K2MoO4 (C2/m) | r2SCAN+rVV10 | calculated density 3.21 g/cm³ | energy above the convex hull of competing phases -126 meV per atom | E_coh 5.05 eV per atom [observed: density = 3.105 g/cm³ (monoclinic, X-ray powder diffraction)]
Na₃Ba₂Si₂ (C2/m) | r²SCAN | calculated density 2.58 g/cm³ | energy above the convex hull of competing phases 138 meV per atom | E_coh 2.54 eV per atom | D(EF) 0.52 per eV per atom
Ba₄Nb₂O₉ (P-62m) | r²SCAN | calculated density 5.61 g/cm³ | E_coh 6.24 eV per atom
YMgPd (P-62m) | r²SCAN | calculated density 5.61 g/cm³ | energy above the convex hull of competing phases -18 meV per atom | E_coh 4.00 eV per atom | D(EF) 0.83 per eV per atom
K₂Dy₄Cu₄S₉ (C2/m) | r2SCAN+rVV10 | calculated density 5.35 g/cm³ | energy above the convex hull of competing phases 1 meV per atom
Hf₂CBi (R-3m) | r²SCAN | calculated density 13.06 g/cm³ | energy above the convex hull of competing phases 74 meV per atom | E_coh 6.27 eV per atom | D(EF) 0.49 per eV per atom
LaGaTe₂ (P2₁/m) | r²SCAN | calculated density 6.43 g/cm³ | energy above the convex hull of competing phases 39 meV per atom | E_coh 4.08 eV per atom
Ge5SbTe7 (Cm) | r2SCAN+rVV10 | calculated density 6.27 g/cm³ | energy above the convex hull of competing phases 59 meV per atom | E_coh 3.15 eV per atom | D(EF) 0.41 per eV per atom
orthopyroxene MgGeO₃ | r²SCAN | calculated density 4.27 g/cm³ | energy above the convex hull of competing phases 6 meV per atom | E_coh 5.17 eV per atom [observed: MgGeO3 (ilmenite, R-3): density = 4.97 g/cm³]
NbCoB₂ (Pnma) | r²SCAN | calculated density 7.57 g/cm³ | E_coh 6.51 eV per atom | D(EF) 0.345 per eV per atom
Ca₂Ni₃O₈ (C2/m) | r2SCAN+rVV10 | calculated density 4.49 g/cm³ | energy above the convex hull of competing phases -12 meV per atom | E_coh 4.97 eV per atom
Pr₁₂MgNi₆ (Im-3) | r²SCAN | calculated density 6.53 g/cm³ | energy above the convex hull of competing phases -5 meV per atom | D(EF) 0.91 per eV per atom
GaAlAsP (R3m) | r²SCAN | calculated density 3.89 g/cm³ | energy above the convex hull of competing phases 15 meV per atom | E_coh 3.76 eV per atom
La2SnSi2 (P4/mbm) | r2SCAN+rVV10 | calculated density 5.93 g/cm³ | energy above the convex hull of competing phases 37 meV per atom | E_coh 5.09 eV per atom | D(EF) 0.47 per eV per atom
MoPd₇ (I4/mmm) | r²SCAN | calculated density 11.71 g/cm³ | energy above the convex hull of competing phases 35 meV per atom | E_coh 4.35 eV per atom | D(EF) 0.78 per eV per atom
Mg2SnGeP4 (I-4) | r2SCAN+rVV10 | calculated density 3.24 g/cm³ | energy above the convex hull of competing phases 10 meV per atom | E_coh 3.56 eV per atom
Co₂CuSi₄ (R-3m) | r²SCAN | calculated density 5.91 g/cm³ | E_coh 4.71 eV per atom | D(EF) 0.208 per eV per atom
Sc₂PdIn₈ (P4/mmm) | r²SCAN | calculated density 7.52 g/cm³ | energy above the convex hull of competing phases 8 meV per atom | E_coh 3.27 eV per atom | D(EF) 0.38 per eV per atom
CaOsSi₂ (Cmcm) | r²SCAN | calculated density 6.48 g/cm³ | energy above the convex hull of competing phases 133 meV per atom | E_coh 5.34 eV per atom | D(EF) 0.47 per eV per atom
CdZn₄O₅ (Cmc2₁) | r²SCAN | calculated density 5.98 g/cm³ | energy above the convex hull of competing phases 20 meV per atom | E_coh 3.63 eV per atom
Al₄Sb₃As (P-43m) | r2SCAN+rVV10 | calculated density 4.14 g/cm³ | energy above the convex hull of competing phases 25 meV per atom | E_coh 3.61 eV per atom
YSbSe₃ (R3m) | r²SCAN | calculated density 5.21 g/cm³ | energy above the convex hull of competing phases 58 meV per atom | E_coh 4.03 eV per atom
Ra₂CoO₃ (Immm) | r2SCAN+rVV10 | calculated density 8.35 g/cm³ | energy above the convex hull of competing phases 33 meV per atom | E_coh 4.96 eV per atom
ZnGaAsS (R3m) | r2SCAN+rVV10 | calculated density 4.78 g/cm³ | energy above the convex hull of competing phases 36 meV per atom | E_coh 3.38 eV per atom
SmGaO3 (Pnma) | r²SCAN | calculated density 7.85 g/cm³ | energy above the convex hull of competing phases 13 meV per atom
γ-MoC | r²SCAN | calculated density 8.67 g/cm³ | energy above the convex hull of competing phases -59 meV per atom | E_coh 6.78 eV per atom | D(EF) 0.19 per eV per atom [observed: density = 8.65 g/cm³ (γ, hexagonal)]
SrSn₃S₄ (Pm) | r2SCAN+rVV10 | calculated density 4.77 g/cm³ | energy above the convex hull of competing phases 32 meV per atom | E_coh 4.07 eV per atom
CuGa₂AsS₂ (I-4m2) | r²SCAN | calculated density 4.74 g/cm³ | energy above the convex hull of competing phases 39 meV per atom
La₂CdO₂ (I4/mmm) | r²SCAN | calculated density 6.10 g/cm³ | energy above the convex hull of competing phases 24 meV per atom | E_coh 5.49 eV per atom | D(EF) 0.55 per eV per atom
Sc₂MgO (R-3m) | r2SCAN+rVV10 | calculated density 3.16 g/cm³ | energy above the convex hull of competing phases 54 meV per atom | E_coh 4.88 eV per atom | D(EF) 0.63 per eV per atom
MgScAlO₄ (P2₁/m) | r2SCAN+rVV10 | calculated density 3.54 g/cm³ | energy above the convex hull of competing phases 36 meV per atom | E_coh 6.47 eV per atom
YReO₄ (Cmcm) | r²SCAN | calculated density 7.18 g/cm³ | energy above the convex hull of competing phases 50 meV per atom | E_coh 6.44 eV per atom | D(EF) 0.19 per eV per atom